DFT results

compound & symmetry & system & functional & remark & result \\
\hline
W replacing In, plus added H, near the interface of an amorphous Al$_2$O$_3$ layer on amorphous In$_3$GaZn$_2$O$_8$ & - & 0.3 Å into the a-In$_3$GaZn$_2$O$_8$ from interface 1 & HISS & one site in one model; shallow levels aren't counted & stable charge with the Fermi level at the VBM of amorphous In3GaZn2O8 4 e; stable charge with the Fermi level at the CBM of amorphous In3GaZn2O8 2 e \\
a-SiO$_2$ surface at a coverage of 4.1 F nm⁻² & - & etch step (*O)2SiF2 + HCl(g) → (*O)SiClF2 + *OH (HCl breaking the Si-O back bond), 1.45 nm² slab cell, reaction at the Si with starting bonds of 1.56 and 1.58 Å to F and 1.60 and 1.61 Å to O, of which the 1.61 Å one is cleaved & r²SCAN+rVV10 & one patch of a glass that a learned potential made; one site of one small amorphous model; the surface is metastable, as it has a lower form; charges from the smooth valence density & Bader charge of the reacting O atom at the transition state -1.56 e; Bader charge of the reacting Si atom at the transition state 3.23 e; Bader charge of the reacting Cl atom at the transition state -0.64 e; Bader charge of the reacting H atom at the transition state 0.62 e \\
reaction Rh(CH2CHCHCH2)(Cp)* + O* → Rh(cyclo[CCHCHCHCH])(CH2CHCHCH2)* + OH* on Rh(111) & - & - & RPBE//rev-vdW-DF2 & - & activation barrier from the separately adsorbed reactants 1.40 eV \\
gas-phase dissociative ionization e⁻ + CH2=CHCN → C2H3⁺ + CN + 2 e⁻ & - & parent molecule: acrylonitrile & r²SCAN-D4//ωB97X-D3(BJ) & - & thermochemical threshold energy at 0 K 14.25 eV \\
anatase polymorph of TiO$_2$ & - & strained (001) film, lattice-matched in plane to CaRuO$_3$, I41/amd structure & G0W0@PBEsol on r²SCAN+rVV10 geometries & not checked against measurements & calculated band gap 3.78 eV \\
amorphous oxide with a metal composition of In:Ga:Zn = 3:1:2 & - & O atom (bonded to 2 In and 1 Zn; to 3 In and 1 Zn without the defect; 2.61 Å from the defect) at an O vacancy holding two H (charge 0; as two H on metals; the missing O was bonded to 2 In and 1 Ga; nearest metals Ga at 1.8 Å, In at 2.1 Å, In at 2.4 Å, Ga at 3.4 Å and Zn at 3.5 Å) & HSE06 on r²SCAN geometries & such values missed their lab check; a learned potential made the glass & quadrupole coupling C_Q of ¹⁷O 5.05 MHz \\
gas-phase reaction TeH(vinyl) → Te + C2H4 & - & - & transition-state theory on ωB97M(2)//PBE0-D3(BJ) & not checked against measurements; the products need a change of spin & log10 of the high-pressure rate constant in s⁻¹ (200 °C) -2.3; log10 of the high-pressure rate constant in s⁻¹ (300 °C) 0.4; log10 of the high-pressure rate constant in s⁻¹ (400 °C) 2.2 \\
SiC & F-43m & substitutional C on the Si site at the (111) intrinsic stacking fault, defect charge of 0 & r²SCAN (VASP) & - & Bader charge of C (on the site nearest the fault plane) 0.1 e; shortest C-C distance (on the site nearest the fault plane) 1.677 Å; displacement of C off its site (on the site nearest the fault plane) 0.00 Å; Bader charge of C (far from the fault) 0.1 e; shortest C-C distance (far from the fault) 1.678 Å; displacement of C off its site (far from the fault) 0.00 Å \\
β-ZrF$_4$(100) with one ZrF$_4$ adunit & - & added Zr atom (originally bonded to 6 F) carrying 1 OCH3 (the surface has 1 F fewer), in-plane supercell area: 1.54 nm2 & r²SCAN+rVV10 & a state may be metastable & Bader charge of the Zr atom 2.84 e; total Bader charge of the ligands -0.58 e; outward displacement of the Zr atom -0.02 Å; length of the Zr atom's shortest bond to the surface 2.07 Å; number of the Zr atom's remaining bonds to the surface 3 \\
SiO2 on Si(110) & - & Si dangling bond (backed by three Si, a centre of the Pb family) with added H near the interface, 0.9 Å into the Si from interface 2 & hybrid DFT (HSE06) & one site in one model; a lower structure may be missing; this method missed its lab check & binding energy (positive if bound) relative to a free H atom (charge 0 before and after) 3.30 eV; binding energy (positive if bound) relative to a free H atom (Fermi level at the VBM of Si) 3.14 eV; binding energy (positive if bound) relative to a free H atom (Fermi level at mid-gap of Si) 3.30 eV; binding energy (positive if bound) relative to a free H atom (Fermi level at the CBM of Si) 3.30 eV \\
SiCl on CoSi$_2$(110) with mixed Co/Si termination & - & periodic surface cell of 1.21 square nanometres & rev-vdW-DF2 & lies above a mixture of thinner and denser layers in rev-vdW-DF2 & work function (3.3 per nm²) 5.41 eV; mean Bader charge per adsorbate (3.3 per nm²) 0.03 e; work function (4.9 per nm²) 5.49 eV; mean Bader charge per adsorbate (4.9 per nm²) 0.07 e; work function (8.2 per nm²) 5.37 eV; mean Bader charge per adsorbate (8.2 per nm²) 0.09 e \\
Cu_2 cluster on hydroxylated α-Al$_2$O$_3$(0001) with 15.3 bridging OH groups per nm² & - & lowest total energy among the structures sampled, no cluster-surface reaction & HSE06+D3(BJ)//r²SCAN+rVV10 & the same calculation in r2SCAN+rVV10 missed its lab check & binding energy per atom against isolated adatoms (positive if bound) 0.86 eV; energy to detach one atom as an isolated adatom 1.73 eV; binding energy per atom against free atoms (positive if bound) 1.67 eV \\
TaC & Fm-3m & interstitial W & DFT (r2SCAN) & - & Bader charge of W 0.77 e; magnetic moment of W 0.0 μB; relaxation volume 27.9 Å³; shortest W-C distance 1.98 Å; shortest W-Ta distance 2.27 Å \\
breakup of the free negative ion TaOCl$_3$⁻ into TaOCl$_2$⁻ and Cl fragments & - & - & ωB97M-V//ωB97X-D3(BJ) & not checked against measurements & dissociation energy at 0 K 4.57 eV \\
ordered Hf$_{0.5}$Zr$_{0.5}$O$_2$ & Pc & Ga–H complex (Ga$_{\mathrm{Hf}}$–H$_{\mathrm{i}}$), polar orthorhombic phase, Hf and Zr in alternate (001) planes, charge 0, C1 symmetry, atom: the defect's H, with 1 O, 1 Zr and 1 Hf as neighbours & DFT (r2SCAN) & - & on-site force constant (stiffest axis, with all other atoms held) 42.0 eV/Å²; on-site force constant (middle axis, with all other atoms held) 4.33 eV/Å²; on-site force constant (softest axis, with all other atoms held) 1.38 eV/Å²; harmonic zero-point energy with H less that with D 89 meV \\
amorphous Ga-Zn oxide (Ga:Zn = 5:1) & - & Ga atom (neighbours O at 1.85, 1.87 and 1.89 Å; H at 1.54 Å; nearest metal Ga at 3.02 Å; 1.54 Å from the defect) at interstitial H (charge -1; as H on metal; nearest metals Ga at 1.5 Å, Ga at 1.8 Å, Ga at 3.0 Å, Ga at 3.1 Å and Ga at 3.2 Å) & HSE06 on r²SCAN geometries & such values missed their lab check; a learned potential made the glass; usually not the lowest form at this charge & quadrupole coupling C_Q of ⁷¹Ga -16.4 MHz; field-gradient asymmetry η 0.32 \\
α-PbO$_2$-like TiO$_2$ with Te occupying 4 of the Ti sites in 8 formula units & - & space group P1, single quasi-random configuration, relaxed stress-free cell & r²SCAN+rVV10 & not checked against measurements; functionals give different forms of the α-PbO2-type cell; the α-PbO2-type cell's phonons weren't tested & mean bond length of Ti 1.908 Å; effective coordination number of Ti 4.8; mean bond length of Te 1.977 Å; effective coordination number of Te 3.7 \\
Σ77 (645)[11-2] symmetric tilt grain boundary in CsCl-type NiAl & - & - & PBEsol + Landauer transport & the same calculation in r2SCAN missed its lab check on pure metals' clean boundaries; a lower structure may exist & specific resistance 0.626 fΩ m²; mean electron reflection probability 40.2 %; Landauer conductance per area 0.6428 ×10¹⁵ S/m² \\
reaction MoO$_2$Br$_2$* + B* → MoO$_2$Br* + BBr* on the Mo(321) surface & - & - & rev-vdW-DF2 & the saddle has no imaginary mode on a rigid slab; close to its periodic image, so may depend on the cell's size; the barrier may be too low, as DFT didn't follow the whole path & Mo-Br distance in the transition state (breaking bond) 4.23 Å; Br-B distance in the transition state (forming bond) 1.99 Å; net Bader charge on the adsorbate in the transition state -2.62 e; zero-point correction to the forward barrier 0.00 eV \\
solid Ni(hfac)2(thf)2 & - & molecular solid crystallizing in P42/mnm, primitive cell containing 2 formula units & rev-vdW-DF2 & - & mean Ni-O bond length 2.021 Å; shortest intermolecular C-C contact 3.42 Å; shortest intermolecular F-C contact 3.17 Å; shortest intermolecular H-H contact 2.39 Å \\
reaction Al(acac)(CH3)* → Al(acac)* + CH3* on Al-terminated θ-CuAl2(001) & - & acac: acetylacetonate & optB88-vdW//rev-vdW-DF2 & the same calculation in rev-vdW-DF2 missed its lab check & activation barrier from the adsorbed reactant 1.53 eV \\
zincite (ZnO) & - & F substituting for O, charge state +1, free-carrier scattering neglected, defect concentration 1 × 10²⁰ cm⁻³, directionally averaged & PBEsol (partly with r²SCAN force constants) + T-matrix and Boltzmann transport & the same calculation in r2SCAN missed its lab check on dopants that give free carriers; the defect's scattering is probably a little low & lattice thermal conductivity at 200 K 62.0 W/(m K); lattice thermal conductivity at 400 K 27.9 W/(m K); lattice thermal conductivity at 600 K 17.2 W/(m K) \\
β-Si$_3$N$_4$ & - & C–C complex (C$_{\mathrm{Si}}$–C$_{\mathrm{Si}}$), charge -2, Cs symmetry, local vibrational mode: the highest of 3 found about its light atoms, shared by the defect's C and C & DFT (r2SCAN) & further local modes may be missing & share of the mode's kinetic energy (on the other of the defect's two C) 0.27; share of the mode's kinetic energy (on one of the defect's two C) 0.27; share of the mode's kinetic energy (on an N 1.45 Å from the defect's C) 0.15; share of the mode's kinetic energy (on a nearby N) 0.10; angle of the motion from the c axis (for the other of the defect's two C) 30 degrees \\
amorphous oxide with a metal composition of In:Ga:Zn = 2:3:1 & - & Ga atom (bonded to 4 O; 3.86 Å from the defect) at an O vacancy holding one H (charge -1; as H on metal; the missing O was bonded to 2 In, 1 Ga and 1 Zn; nearest metals In at 1.5 Å, In at 1.8 Å, In at 2.6 Å, In at 2.8 Å and Ga at 3.4 Å) & HSE06 on r²SCAN geometries & such values missed their lab check; a learned potential made the glass; metals trap two of the electrons, and in HSE06 such forms are almost never as stable as charge +1 & quadrupole coupling C_Q of ⁷¹Ga -20.7 MHz \\